{"compound": "IrSi", "space_group": "Pnma", "system": "Br trapped at a vacancy of Si, Br next to 6 Ir and 4 Si", "method": "r2SCAN", "remark": "not checked against measurements; the lowest interstitial has a host atom off its site, which may take a high barrier to reach; the small cell strains the interstitial, raising its energy", "interstitial Br–vacancy binding energy without zero-point correction (positive = attractive) [eV]": 5.29, "E_bind(Br_i–vacancy) incl. ZPE (attraction positive) [eV]": 5.29}